Task: estimate the r2SCAN+SOC result for Ti2Pd3Au4 (#12).
Answer: calculated energy band gap 0.0 eV

Q: What does r²SCAN give for Pb6Cd4Se4TeS5 (Pm) (-4.5% uniaxial strain along [100], other dimensions held)?
A: The calculated energy band gap is 0.4 eV.

Q: What does GGA-PBEsol give for Cs3RbLi2BiAs (#156)?
A: The calculated energy band gap is 0.0 eV.

Q: What does DFT-LDA give for rhombohedral arsenic (+2.4% equibiaxial strain in (0001))?
A: The calculated energy band gap is 0.0 eV.
Measurements on unstrained As (amorphous) find a band gap of 1.18 eV (300 K).

Q: What does SOGGA11-X give for Ca6HfS8 (Fm-3m) (-1.5% uniaxial strain along [111])?
A: The calculated energy band gap is 5.0 eV.

Task: estimate the MS0 result for Ni2Te (#194).
Answer: calculated energy band gap 0.0 eV

Q: What does optB88-vdW give for rhombohedral UCaO4?
A: The calculated energy band gap is 2.1 eV.

Q: What does HSE give for HfFeIr2Co2Ga2 (#115)?
A: The calculated energy band gap is 0.0 eV.

Q: What does AM05 give for Hf2ZrSnO8 (I-42m)?
A: The calculated energy band gap is 3.7 eV.

Q: What does MGGAC give for Pb2HfO4 (#139) (under 12 GPa)?
A: The calculated energy band gap is 2.1 eV.

Task: estimate the HSE result for MgHg3Se3Te (Amm2).
Answer: calculated energy band gap 0.4 eV

Q: What does WC give for Pd6NiAu (#123) (ferromagnetically ordered)?
A: The calculated energy band gap is 0.0 eV.